Computed values

crystal & system & method & remark & result \\
\hline
PF3 adsorbed on Ir(111) & - & rev-vdW-DF2 & this method missed its lab check & adsorption energy E_ads (negative = bound) -1.96 eV; E_f [HF(g)/PH3(g)/H2(g) reference] -3.36 eV \\
COS on Si(100)-(2×1) with each dimer atom capped by a single Cl & coverage 0.85 per nm², intact & ωB97M-V//r²SCAN+rVV10 & not checked against measurements & adsorption energy (negative if bound) -0.19 eV \\
AlHI2 adsorbate on γ-phase TiAl(110) with Al termination & - & rev-vdW-DF2 & this method missed its lab check & adsorption energy E_ads (negative = bound) -2.28 eV; E_form (ref. Al(s), HI(g), H2(g)) -3.70 eV \\
iPrOH adsorbed on fluorinated α-Al2O3(0001), with 15.3 bridging F per nm² & coverage 0.73 per nm², intact & ωB97M-V//r²SCAN+rVV10 & not checked against measurements & adsorption energy (negative if bound) -0.36 eV \\